Calculated properties

gaseous MoO2(OMe)2, name: dimethoxodioxomolybdenum; binary-encounter-Bethe (BEB) theory on G0W0 levels//ωB97X-D3(BJ) (remark: not checked against measurements); peak electron-impact TICS: 16.9 Å²; electron impact energy at maximum σ_ion: 88 eV
hydroxylated α-Al2O3(0001) termination with 15.3 μ-OH/nm², C atom (in a molecule with no bond to the surface; bonded to 3 C and Ru; one of 2 alike) of intact adsorbed Ru(EtCp)2, areal coverage of 0.73 per square nanometer; r2SCAN ΔSCF on r2SCAN+rVV10 geometries (remark: not checked against measurements); core-level C 1s binding-energy shift (relative to C bonded to 3 C and Ru in gaseous Ru(EtCp)2): -0.84 eV; initial-state part of the C 1s shift (relative to C bonded to 3 C and Ru in gaseous Ru(EtCp)2): -0.18 eV; final-state (screening) part of the C 1s shift (relative to C bonded to 3 C and Ru in gaseous Ru(EtCp)2): -0.66 eV
w-aluminium nitride, germanium–vacancy defect pair (GeAl–VN), charge -3, spin 1/2, about Cs symmetry, nucleus: Al with 3 N at 1.90 to 1.93 Å and 1 Ge at 2.34 Å, 2.34 Å from the atom with the most spin, mean of 2 alike; DD-PBE0 on HSE06 geometries; e²qQ/h of ²⁷Al: -5.23 MHz; net unpaired spin inside the atomic Voronoi polyhedron: 0.110 electrons
interstitial N at the coincidence interface of C54 TiSi2(001) with two sheets of graphene, one solute atom every 0.59 nm², surface cells coinciding 1:4, rotation angle 0.1°, graphene strained -2.8%/-3.4%, a-shortest, c-longest axis setting; RPBE+D4 (remark: the same calculation in r2SCAN missed its lab check; an idealized interface, with no sites tried inside the graphene; may depend strongly on the coverage; the fracture surfaces are metastable); change in ideal work of separation per segregant atom, Rice-Wang thermodynamic model, segregant on the TiSi2 fracture surface (negative if embrittling): -0.73 eV
a-Ga2O3, O atom (neighbours Ga at 1.83 Å (which has 4 O), Ga at 1.85 Å (5 O), Ga at 1.89 Å (5 O)), non-defective cell, melt-quench realization 7, spectrum broadened by 1 eV, photon energies calibrated using the experimental ZnO peak; r2SCAN with half a core hole (remark: not checked against measurements; a learned potential made the glass); O K-edge absorption cross section at the 1st of 4 peaks: 0.76 Mb; oxygen K-edge photoabsorption cross section at peak 2 of 4: 1.09 Mb; oxygen K-edge X-ray absorption cross section at peak 3 of 4: 0.80 Mb; O K-edge absorption cross section at the 4th of 4 peaks: 0.65 Mb
thallium-doped Si3Ge (P-4m2) containing 3.8×10²⁰ cm⁻³ of substitutional Tl_Si (1.04% of that sublattice), long-range-ordered alloy, q = 0 dopant with periodic images, nearest neighbors 2 Si and 2 Ge, r2SCAN lattice of the undoped host, site point group mm2, no SOC; LAK on r2SCAN geometries (remark: not checked against measurements; another form is close in energy, and other methods may prefer it; its carriers are neither clearly free nor bound); band velocity ratio to the undoped crystal, valence band, unfolded from the dopant superlattice, at the one-hole-per-dopant level: 0.85; spectral weight retained by the unfolded valence band at the level one hole per dopant would reach: 56 %; share of the band on Tl in the valence band at the level that one hole per dopant would reach: 11 %; valence-band projection onto the replaced host atom prior to doping, at the Fermi level of one hole per dopant: 0.7 %
alpha-gallium mononitride, calcium–indium defect pair (CaGa–InGa), charge +1, spin 1, about Cs symmetry, nucleus: In with 4 N at 2.08 to 2.12 Å, part of the defect, 4.83 Å from the atom with the most spin; PBEsol on HSE06 geometries (remark: the isotropic part lacks core polarization); indium-115 isotropic HFC constant: -13.8 MHz; anisotropic ¹¹⁵In hyperfine interaction constant b (A∥ = a + 2b): 1.22 MHz
clean Si(001)-2×1, strained by −3.0% in its plane, neutral Pb atom on Si's site, 2.22 nm² cell; RPBE//r2SCAN+rVV10 (remark: r2SCAN+rVV10 missed its lab check); E_seg, 9th → 1st (outermost) layer (negative if favorable): -2.12 eV; layer-9-to-layer-2 segregation energy, negative values favour segregation: -0.78 eV; segregation energy from layer 9 to layer 3 (between dimer rows), negative if favorable: -0.44 eV; E_seg, 9th → 3rd layer, under a dimer row (negative if favorable): -0.38 eV; segregation energy from layer 9 to layer 4 (between dimer rows), negative if favorable: -0.33 eV; segregation energy to the 4th atomic layer from the 9th, under a dimer row (negative = energetically favored): -0.02 eV
MoSSe (S-Mo-Se upward) sliding atop MoSSe (Se-Mo-S upward) from AbA BcB to AbA CaC stacking, under +2% biaxial strain, stacking listed bottom to top, anions in uppercase; optB86b-vdW (remark: not checked against measurements); in-plane lattice constant held at that of the equally strained single layer: 3.290 Å; change in electrostatic potential difference across the slab (vacuum above minus vacuum below): 153.3 mV; switchable 2D polarisation (half the magnitude of the change in vertical dipole per unit area): 0.679 pC/m; C11 component of the monolayer's 2D stiffness tensor: 109.5 N/m; C12 component of the monolayer's 2D stiffness tensor: 25.3 N/m
β-Si3N4(0001) with 6.0 NH2 and 6.0 NH per nm², etch step (*N)SiF3 + COF2(g) → *N(COF) + SiF4(g) (COF2 breaking the last Si-N back bond; once the site has reacted with 2 HF; the site also has a dative bond), 1.50 nm² cell; HSE06-D3(BJ)//r2SCAN+rVV10 (remark: r2SCAN+rVV10 missed its lab check on barriers; a higher saddle may lie on the way; a lower path may exist; other bonds change too; the by-product is still bonded; the reference surface relaxed to a lower form; the saddle covers only a later part of the step; the saddle covers only part of the step); backward activation energy Ea,b (adsorbed products as reference): 3.25 eV
MgO (Fm-3m), Al on Mg's site next to interstitial H, charge 0, Cs symmetry, atom: the defect's Al, with 6 O as neighbours; r²SCAN; largest principal self-force constant with all other atoms frozen: 28.4 eV/Å²; intermediate principal value of the onsite force-constant tensor Φii (all other atoms clamped): 13.7 eV/Å²; on-site IFC (softest axis, other atoms fixed): 13.4 eV/Å²
intermediate of the gas-phase reaction MoH2Cp2 + Si(CH3)(OSiH3)3 → MoH2(CH3)Cp + Si(OSiH3)3(cyclo[CHCHCHCHCH]), singlet, whose only reacting bonds are the old Mo-C and the new Mo-C; second reactant: a molecular model of a methyl; surface modeled: a low-k organosilicate; ωB97X-D3(BJ); ΔS(298 K, 1 bar) relative to separated reactants: -198.1 J/(mol K); r(Mo–Si) for the extra bond linking the two reactants: 2.45 Å; MBO of the extra Mo–Si bond between the two reactants: 0.82; r(H–Si) for the extra bond linking the two reactants: 1.81 Å; MBO of the extra H–Si bond between the two reactants: 0.32; sum of Hirshfeld charges on the atoms of the first reactant: 0.33 e
tetragonal germanium(IV) oxide, aluminum–aluminum defect pair (AlGe–AlGe), charge -1, spin 1/2, about Cs symmetry, nucleus: O with 1 Ge at 1.97 Å and 2 Al at 1.97 to 2.01 Å, with the most spin; DD-PBE0 on HSE06 geometries; ¹⁷O isotropic hyperfine coupling constant: -53.3 MHz; anisotropic ¹⁷O hyperfine coupling constant b (A∥ = a + 2b): -125 MHz; quadrupolar coupling constant χ of oxygen-17: -12.2 MHz; net unpaired spin inside the atomic Voronoi polyhedron: 0.818 electrons
Nb-alloyed KTaO3 perovskite with 4 Nb on the Ta sublattice per 8 formula units, Cc structure, single quasi-random supercell, no applied stress, pseudo-cubic axes a, b, c from shortest to longest; r2SCAN+rVV10 (remark: not checked against measurements; the cell is polar, so this may be a frozen ferroelectric's response; the soft mode is very sensitive to the pseudopotentials; includes local shifts around the defects); point-charge polarization with formal ionic charges: 15.0 μC/cm2
amorphous In-Zn-O with In:Zn = 1:2, In atom (bonded to 6 O; 3.50 Å from the defect) at an O vacancy holding two H (charge 0; as two H on metals; the missing O was bonded to 1 In and 3 Zn; nearest metals Zn at 1.8 Å, In at 1.8 Å, Zn at 2.2 Å, Zn at 2.7 Å and In at 3.2 Å); HSE06 on r2SCAN geometries (remark: such values missed their lab check, which had only other elements; a learned potential made the glass; the sign means little, as η is near 1); quadrupole coupling constant C_Q of ¹¹⁵In: -111 MHz
HfSiO4 (hafnium(IV) silicate) (I41/amd), titanium–vacancy defect pair (TiHf–VO), charge -1, spin 1/2, about Cs symmetry, nucleus: Ti with 7 O at 2.11 to 2.27 Å, part of the defect and with the most spin; r2SCAN on HSE06 geometries (remark: transition-metal guests' couplings missed their lab check; much of the isotropic part may be the PAW potential's error; the orbital term is left out, and may be large; in a test radical the isotropic part was over 25% off the all-electron value); ⁴⁷Ti isotropic hyperfine coupling constant: 25.9 MHz
reaction Mo(CH2CHCH2)Cp(CO)2* → Mo(CH2CCH2)Cp(CO)2* + H* on Mo(321) precovered with 10.8 O per nm², in-plane cell area 1.67 nm²; rev-vdW-DF2 (remark: this method missed its lab check on clean surfaces' barriers; the clean surface was searched harder than the layer; it binds differently on the clean surface); transition-state energy relative to that on the clean surface, both referenced to the gas phase: 5.30 eV
InGaZnO4 (amorphous, quench rate = 3 K/ps), O atom (neighbours Zn at 1.96 Å (which has 4 O), In at 2.10 Å (6 O), Zn at 2.14 Å (4 O), In at 2.20 Å (5 O)), non-defective cell, melt-quench realization 6, spectrum broadened by 1 eV, photon energies calibrated using the experimental ZnO peak; r2SCAN with half a core hole (remark: such values missed their lab check; a learned potential made the glass); X-ray absorption onset E_onset at the O K edge (0.25 Mb criterion): 531.77 eV; intensity-weighted mean energy of the O K-edge absorption (528–548 eV): 538.59 eV; photon energy of the 1st of 3 absorption maxima at the oxygen K edge: 533.5 eV; photon energy of O K-edge absorption peak 2 of 3: 537.8 eV; O K-edge absorption peak energy (3rd of 3 peaks): 544.2 eV
lone Mo adatom on 1.5% biaxially compressed Pt(111); r2SCAN+rVV10 (remark: the program warned about an electronic state); nearest-neighbor Pt distance at the lowest-energy site: 2.33 Å; adatom height at the lowest-energy site, relative to the outermost atom of the clean surface: 1.66 Å; Bader charge at the lowest-energy site: 1.03 e; magnitude of the adatom's Hirshfeld magnetic moment (spin only) at the lowest-energy site: 0.00 μ_B; hcp-hollow energy minus fcc-hollow energy: 0.065 eV
ruthenium(0001) carrying a quarter monolayer of oxygen in hcp hollows, (2×2), band of the symmetric C-H stretch of CH3 bonded to Ru (one mode per cell) at the reacting site after the step Pt(MeCp)Me3 → Pt(MeCp)Me2* + Me*, in-plane cell area of 1.0 nm²; GGA-PBEsol (remark: the product may have lower forms); mean length of the bonds involved in the stretch: 1.104 Å
gas-phase proton-transfer reaction SiH(CH3)3 + HBr → SiHBr(CH3)2 + CH4; transition-state theory with Eckart tunneling on PW6B95-D3(BJ)//ωB97X-D3(BJ) (remark: the same calculation in ωB97M-V missed its lab check on rates); log10 k at 100 °C (high-pressure limit, k in cm³ molecule⁻¹ s⁻¹): -31.8; log10 k at 200 °C (high-pressure limit, k in cm³ molecule⁻¹ s⁻¹): -27.9; log10 k at 300 °C (high-pressure limit, k in cm³ molecule⁻¹ s⁻¹): -25.2; log10 k at 400 °C (high-pressure limit, k in cm³ molecule⁻¹ s⁻¹): -23.4
amorphous In-Ga-Zn oxide (In:Ga:Zn = 1:4:1), O atom (bonded to 1 In, 2 Ga and 1 Zn at 1.95 to 2.33 Å), defect-free, quenched sample 7; HSE06 on r2SCAN geometries (remark: such values missed their lab check; a learned potential made the glass); oxygen-17 quadrupolar coupling C_Q: 1.48 MHz
surface-fluorinated monoclinic HfO2(-111) (F areal density 18.3 nm⁻²), one impact of a neutral 25 eV F atom, normal incidence, aim point 0.1 Å from the highest-lying Hf, line–atom distances 0.54 Å (F, 1.8 Å above top) and 0.10 Å (Hf, at top), 0 K slab, depth = distance below the highest host atom, negative when above; r2SCAN molecular dynamics (remark: one trajectory, not a mean); shortest projectile–atom distance in the 0.6 fs snapshot: 2.81 Å; shortest projectile–atom distance in the 4.5 fs snapshot: 2.20 Å; shortest projectile–atom distance in the 8.5 fs snapshot: 1.60 Å; shortest projectile–atom distance in the 12.9 fs snapshot: 1.13 Å; shortest projectile–atom distance in the 14.4 fs snapshot: 1.11 Å; shortest projectile–atom distance in the 19.7 fs snapshot: 1.66 Å
Ni (nickel) (Fm-3m), kink in the {100}-microfaceted close-packed step (A step) on the (111) surface, from the unreconstructed (9 7 13) vicinal surface, kink spacing 6.1 Å, terrace width 8.2 Å; LDA on rescaled PBEsol geometries (remark: the same calculation in r2SCAN+rVV10 missed its lab check); energy cost of forming a single kink: 200 meV; inverse linear density of thermal kinks estimated at 25 °C with no kink–kink interaction: 300 nm; inverse linear density of thermal kinks estimated at 200 °C with no kink–kink interaction: 17 nm; inverse linear density of thermal kinks estimated at 400 °C with no kink–kink interaction: 4.1 nm